Compound, Case, Theory, Remark, Result
amorphous SiO₂ with 4.1 OH/nm², "reaction [C2H3O2]* + Ta(NMe2)5 → NMe2* + [C2H3O2]Ta(NMe2)4 (Ta(NMe2)5 = pentakis(dimethylamido)tantalum) at a full inhibitor layer of acetic acid (bound by AcOH + OH* → C2H3O2* + H2O; 3.4 per nm²), cell footprint 1.45 nm²", ωB97M-V//r2SCAN+rVV10, "not checked against measurements; from a constrained structure, not a true saddle; one patch of a glass that a learned potential made; the slab has a lower form", TS energy relative to separated reactants 1.05 eV; activation barrier from the adsorbed state 1.95 eV
fluorine-functionalized amorphous Al₂O₃ at a coverage of 7.2 F/nm², "reaction aniline → NHPh* + H* (by N-H scission), cell footprint 1.11 nm²", rev-vdW-DF2//r2SCAN+rVV10, r2SCAN+rVV10 missed its lab check on barriers; one patch of a glass that a learned potential made; the slab has a lower form, TS energy relative to separated reactants -0.08 eV